(3-aminopropyl)triethoxysilane adsorbed on amorphous SiO2 with 4.1 OH per nm², associative (non-dissociative) adsorption at 0.69 nm⁻² / r²SCAN+rVV10 (remark: one small patch, and a learned potential made the glass; the surface is metastable, as it has a lower form) / shortest hydrogen bond (O-H···N, from the surface's H to the acceptor): 1.51 Å / largest change in Si-O bond length on adsorption: 0.024 Å / largest change in C-O bond length on adsorption: 0.014 Å